Formula & System & Theory & Remark & Result \\
\hline
an extra N atom in amorphous Ti37Al27C36 & mean over cells & r²SCAN & not checked against measurements; the glass itself settled at a site, which makes this unsure; a cell of the glass isn't fully settled; a most stable site has a host atom moved to another place, and a lower one may have been missed; a learned potential made the glass & ΔE$_{ZPE}$ for the solution energy at the most stable site from N$_{2}$(g) 0.01 eV \\
pristine anatase TiO$_{2}$(001) & etch step *TiF2 + HF(g) → *TiF2-F + H (on 1 F) (HF splitting its H-F bond; once the site has reacted with 2 HF), 1.28 nm² cell & rev-vdW-DF2//r2SCAN+rVV10 & not checked against measurements; the surface is metastable, as it has a lower form & energy of adsorption before the reaction step (negative if bound) -0.67 eV \\
bilayer of H-MoSTe (Te-Mo-S from the bottom) on H-MoSTe (S-Mo-Te from the bottom) in AbA CbC stacking & sites lettered from the bottom, anions in capitals & LDA & not checked against measurements & E$_{v}$ vs. top-surface vacuum level -6.129 eV; CBM vs. vacuum (top surface) -5.135 eV \\
clean MgO(100) slab & C atom (bonded to 3 H and C; one of 4 alike) of intact adsorbed Hf(NEtMe)4, coverage 0.71 per nm² & r2SCAN ΔSCF on r2SCAN+rVV10 geometries & its lab check passed, but had no case like this & BE(C 1s) relative to E$_{vac}$ of the surface prior to adsorption (single-line experimental calibration) 289.27 eV \\
antipolar orthorhombic (Pbca) ZrO2 with Ga on 12.5% of the cation sites and compensating vacancies on 3.12% of the O sites & clamped to the polar phase's (001) plane at 0% biaxial strain, in its own lowest orientation, one quasi-random Zr28Ga4O62 cell & r2SCAN+rVV10 & - & mean Bader charge on Ga atoms 2.00 e; mean Bader charge on Zr atoms 2.68 e; mean Bader charge on O atoms -1.34 e \\
pristine copper (111) substrate & C atom (in a molecule with no bond to the surface; bonded to H, N and C; one of 2 alike) of intact adsorbed pyrrole, coverage 1.14 per nm² & r2SCAN ΔSCF on r2SCAN+rVV10 geometries & not checked against measurements & initial-state part of the C 1s shift (relative to C bonded to H, N and C in gaseous pyrrole, after adding the adsorbate-free surface's work function) 2.08 eV \\
reactant complex of the gas-phase protolysis WOF$_{4}$ + HN(CH$_{3}$)$_{2}$ → WO(N(CH$_{3}$)$_{2}$)F$_{3}$ + HF & singlet & PBE0-D3(BJ)//ωB97X-D3(BJ) & not checked against measurements & H$_{rel}$ (298 K, separated reactants as zero) -115.3 kJ/mol \\
zincblende GaAs & Ga$_\text{As}$-Ga$_\text{As}$ associate, charge 0, spin 1, about Cs symmetry, nucleus: As with 4 Ga at 2.45 to 2.48 Å, 3.92 Å from the atom with the most spin, mean of 2 alike & DD-PBE0 on HSE06 geometries & the ground state is unsure; the isotropic part lacks core polarization & ⁷⁵As isotropic hyperfine coupling constant a$_{iso}$ 16.9 MHz; axial hyperfine interaction parameter b for ⁷⁵As (where A∥ = a + 2b) 6.91 MHz \\